compound  case  method  remark  result
amorphous MoO3 with 4.1 OH per nm² (a model of molybdenum's native oxide), carrying the product of O-H* + Ru(EtCp)2 → O-Ru(EtCp)* + EtCpH  reaction Ru(EtCp)* + H2 → RuH(EtCp)* + H* (with that H on an atom that held the fragment), 1.46 nm² cell, gas at 10 Pa  transition-state theory on HSE06-D3(BJ)//r²SCAN+rVV10  not checked against measurements; from a constrained structure, not a true saddle; one patch of a glass that a learned potential made; the reference surface relaxed to a lower form; with estimated vibrations  Arrhenius activation energy of the reaction from the adsorbed state at 250 °C 0.74 eV; log10[k(250 °C)/s⁻¹] for the adsorbed precursor state reacting 3.8; log10(k_−1/s⁻¹) for the reverse step at 250 °C 2.2; base-10 logarithm of the per-site forward rate in s⁻¹ at 250 °C, assuming no reverse reaction -3.3
bare TiN(100) slab  Mo(CO)6 adsorbed on a full inhibitor layer of trimethoxy(phenyl)silane (bound by SiPh(OMe)3 → SiC8H11O2* + CH3O*; 1.1 per nm²), less one molecule per cell,, 1.78 nm² supercell, gas pressure 10 Pa  transition-state theory on r²SCAN+rVV10  not checked against measurements; its electronic state is in doubt; with estimated vibrations  log10 of the equilibrium fractional coverage by the intact molecule at 250 °C, ignoring reactions 0.0
silicon (100)-(2×1) surface in which every dimer carries one NH2 group and one hydrogen atom (NH2 always on the same side of the row)  reaction [C4H9S]* + Ru(EtCp)2 → EtCp* + [C4H9S]Ru(EtCp) (Ru(EtCp)2 = bis(ethylcyclopentadienyl)ruthenium) at a full inhibitor layer of butanethiol (bound by BuSH + NH2* → C4H9S* + NH3; 3.4 per nm²), less one molecule per cell,, 1.18 nm² of surface per supercell  HSE06-D3(BJ)//r²SCAN+rVV10  not checked against measurements; a higher saddle may lie on the way; crowded by its periodic images; from a constrained structure, not a true saddle  activation energy E_a referenced to the adsorbed state 3.97 eV
bare cobalt(0001)  reaction CCTBA → Co2(CO)5(C6H10)* + CO* (CCTBA = dicobalt hexacarbonyl tert-butylacetylene), 1.47 nm² of surface per supercell  rev-vdW-DF2//r²SCAN+rVV10  r2SCAN+rVV10 missed its lab check on barriers; from a constrained structure, not a true saddle  activation energy E_a referenced to the adsorbed state 0.36 eV; transition-state level, with the zero of energy at the separated reactants -4.02 eV
bare Ru(0001)  reaction [C6H6N]* + Hf(MeCp)2Me2 → Me* + [C6H6N]Hf(MeCp)2Me* (Hf(MeCp)2Me2 = dimethylbis(methylcyclopentadienyl)hafnium) at a full inhibitor layer of aniline (bound by aniline → C6H6N* + ½ H2; 1.9 per nm²), less one molecule per cell,, 1.57 nm² cell, gas at 10 Pa  transition-state theory on r²SCAN+rVV10  not checked against measurements; from a constrained structure, not a true saddle; the true top may be higher; with estimated vibrations  log10 of the first-order pre-exponential factor for reaction of the adsorbed species in s⁻¹ at 250 °C 13.1; log10[k(250 °C)/s⁻¹] for the adsorbed precursor state reacting 2.1
chlorinated monoclinic HfO2(-111) slab with a terminal Cl density of 2.3 nm⁻² and a bridging Cl density of 6.9 nm⁻²  tetrakis(dimethylamido)hafnium adsorbed, 1.31 nm² of surface per supercell  r²SCAN+rVV10  includes the strain of a crowded layer  μ_cell(after adsorption) − μ_cell(before adsorption), positive for the positive end outward 0.13 e Å; ZPVE contribution to the adsorption energy 0.04 eV; molar entropy of adsorption (harmonic) at 250 °C and 1 bar -219 J/(mol K)
bare copper(110)  reaction MoCl5 → MoCl4* + Cl*, 1.08 nm² of surface per supercell  RPBE//r²SCAN+rVV10  not checked against measurements  ΔE, separated reactants → adsorbed products, annealed surface -2.65 eV
bare W(110)  reaction Hf(OtBu)4 → C16H35HfO4* + H* (by C-H scission; Hf(OtBu)4 = tetrakis(tert-butoxo)hafnium) at a full inhibitor layer of butanethiol (bound by BuSH → C4H9S* + ½ H2; 6.1 per nm²), 1.48 nm² cell, gas at 10 Pa  transition-state theory on rev-vdW-DF2//r²SCAN+rVV10  not checked against measurements; from a constrained structure, not a true saddle; with estimated vibrations  Arrhenius activation energy of the reaction from the adsorbed state at 250 °C 6.61 eV; log10[k(250 °C)/s⁻¹] for the adsorbed precursor state reacting -53.9; log10 γ (γ = reaction probability per collision) at 250 °C -70.6